Computed values

Task: estimate the a collision-limit estimate on CCSD(T)//PBE0-D3(BJ) result for the gas-phase reaction WF5(NMe2) → WF5 + NMe2 (remark: not checked against measurements).
Answer: upper-bound log10 k(p→∞) at 200 °C, with k in s⁻¹ -14.4, upper-bound log10 k(p→∞) at 300 °C, with k in s⁻¹ -8.4 and upper-bound log10 k(p→∞) at 400 °C, with k in s⁻¹ -4.1

Task: estimate the PBEsol ΔSCF on r2SCAN+rVV10 geometries result for a C atom (in C8H18MoN2; bonded to N and 3 C; C-N 1.44 Å, C-C 1.53 Å) of the adsorbed product of the step O-H* + O-Mo(NtBu)2(NMe2)* → (O)2Mo(NtBu)2* + HNMe2 (earlier: Mo(NtBu)2(NMe2)2 binds at O-H and loses NMe2 as HNMe2) on amorphous SiO2 with 4.1 OH per nm² (coverage 0.69 per nm²) (remark: its lab check passed, but had no case like this; one small patch, and a learned potential made the glass; the surface is metastable, as it has a lower form; the product may have lower forms).
Answer: C 1s core-electron binding energy (CEBE) from the adsorbate-free substrate's vacuum level on a scale anchored to one measured line 291.79 eV

Q: What does r2SCAN give for cleavage along the (10$\bar{1}$0) plane of ruthenium in P6$_{3}$/mmc, No. 194 (remark: this method missed its lab check; r2SCAN probably overstates the clean faces' magnetism; leaves out plastic flow and lattice trapping)?
A: The minimum Griffith mode-I fracture toughness over crack-front directions is 1.84 MPa m^0.5 and the Griffith fracture toughness K_Ic (max. over crack front orientations) is 1.85 MPa m^0.5.

Task: estimate the LAK on r2SCAN geometries result for a Ga atom (bonded to 4 O at 1.80 to 1.87 Å) in non-crystalline Ga-Zn oxide of metal composition Ga:Zn = 2:1 (melt-quench model no. 2, without defects) (remark: such values missed their lab check; a learned potential made the glass).
Answer: ⁷¹Ga quadrupolar coupling constant C_Q -14.9 MHz

Q: What does r2SCAN give for an H atom in an interstitial position near the boundary between monoclinic HfO$_{2}$(001) and amorphous SiO$_{2}$ (2.3 Å into the monoclinic HfO2 from interface 2, bonded to 1 O at charge +1, bonded to 2 Hf at charge -1, Fermi level at the VBM of monoclinic HfO2, against H2 molecules) (remark: one site in one model; its depth differs with its charge; not checked against measurements)?
A: The ΔH$_{f}$ (q = +1) is -2.86 eV and the ΔH$_{f}$ (q = -1) is 4.13 eV.

Task: estimate the CCSD(T)//ωB97X-D3(BJ) result for the gas-phase dissociative electron attachment e⁻ + HfCpF → HfF + Cp⁻ (remark: not checked against measurements).
Answer: minimum energy thermochemically required for the reaction at 0 K 2.41 eV

Task: estimate the ωB97M-V//ωB97X-D3(BJ) result for the gas-phase dissociation MgCl(OtBu) → Mg(OtBu) + Cl (remark: not checked against measurements).
Answer: BDE at 0 K 4.88 eV

Task: estimate the r2SCAN+rVV10 result for tetragonal (P42/nmc) Hf$_{0.5}$Zr$_{0.5}$O$_{2}$:Gd with Gd at a cation-site fraction of 6.25% and compensating V_O at an O-site fraction of 1.56% (epitaxial constraint: polar phase (001), biaxial strain +3%, orientation of lowest energy for this phase, 1 SQS, Hf$_{15}$Zr$_{15}$Gd$_{2}$O$_{63}$) (remark: the tetragonal cell is distorted, and is tetragonal only on average).
Answer: volume per cation 35.42 Å3 and mean in-plane stress (tensile positive) 9.5 GPa

Q: What does PBE0-D3(BJ) give for the gas-phase reaction TaMe4 → TaMe3 + Me (remark: a ground state's spin is unsure)?
A: The DH_298 (bond dissociation enthalpy) is 300.8 kJ/mol and the ΔS of reaction at T = 298 K and p = 1 bar is 153 J/(mol K).

Q: What does HISS give for a Ga monovacancy in gallium nitride (spin magnetic moments of 1 and 0 μB in charge states -2 and -3, respectively) (remark: from an extrapolated curve; such barriers missed their lab check, and real ones can be far lower)?
A: The ΔE$_{b}$ for hole capture, q = -3 (classical, from potential energy curves along the configuration coordinate) is 1.60 eV.

Q: What does HSE06 give for W on Hf's site next to a vacancy of Zr in HfZrO4 in Pc (an ordered alloy, in its lowest form at each charge) (remark: the supercell may bias an open shell's anisotropy; not checked against measurements)?
A: The algebraically smallest eigenvalue of P$_{ij}$, the elastic dipole tensor, in the -3 charge state with E$_{F}$ at the valence-band edge (positive if the crystal expands) is 1.4 eV, the intermediate principal value of the force dipole tensor (elastic dipole, positive for dilation of the crystal) in the -3 charge state, E$_{F}$ at the valence band top is 10.7 eV and the maximum eigenvalue of the elastic dipole tensor P$_{ij}$ for q = -3 and E$_{F}$ = E$_{VBM}$ (positive = expansive) is 12.6 eV.

Task: estimate the transition-state theory on r2SCAN+rVV10 (no better than guessing on published processes) result for the initial uptake of GaCl3 with no inhibitor on Mo(110) (clean) vs. a-SiO$_{2}$ (4.1 OH nm⁻²) (10 Pa precursor partial pressure) (remark: this method missed its lab check on sticking probabilities; first steps on ideal surfaces, not a film's selectivity; one patch of a glass that a learned potential made; the slab has a lower form; this approach missed its lab check on selectivity; uptake on Mo(110) may be too high).
Answer: log10 of the uptake rate ratio of Mo(110) to SiO$_{2}$ at 150 °C 0.0, log10 of the uptake rate ratio of Mo(110) to SiO$_{2}$ at 250 °C 0.1 and log10 of the uptake rate ratio of Mo(110) to SiO$_{2}$ at 350 °C 0.4

Q: What does HSE06 give for wurtzite GaN with Sc on 16.7% of the cation sites, with the dopants confined to every second basal plane (stress-free, Ga40Sc8N48 cell)?
A: The lattice constant a is 3.241 angstrom and the c is 5.208 angstrom.

Task: estimate the DLPNO-CCSD(T)/CBS//B3LYP-D4 plus ωB97M-V/SMD solvation result for HF$_{2}$⁻ attack on a SiH$_{3}$-SnH$_{3}$ cluster representing SiGeSn with Si–Sn bond rupture in aqueous medium (extra explicit waters: 3, etchant: 1 M, mechanism: associative) (remark: this method missed its lab check; in ωB97M-V/SMD it lies below a neighboring minimum, so is no barrier from that side).
Answer: ΔG(25 °C) for separated reactants → TS3 (H transfer accompanying Si–F formation) 46.9 kJ/mol

Q: What does CCSD(T)//ωB97X-D3(BJ) give for the gas-phase dissociative electron attachment e⁻ + ReMe → Re + CH3⁻ (remark: not checked against measurements)?
A: The minimum energy thermochemically required for the reaction at 0 K is 1.87 eV.

Q: What does rev-vdW-DF2 give for vacancy–impurity complex C_B–V_N in 2D h-BN (free-standing monolayer) (remark: such values missed their lab check)?
A: The trap level E$_{t}$ − E$_{v}$ (+/2+) is -1.24 eV, the defect level ε(+2/+1) with respect to the vacuum level is -7.22 eV, the trap level E$_{t}$ − E$_{v}$ (0/+) is 0.90 eV, the defect level ε(+1/0) with respect to the vacuum level is -5.08 eV, the trap level E$_{t}$ − E$_{v}$ (−/0) is 4.28 eV and the defect level ε(0/-1) with respect to the vacuum level is -1.70 eV.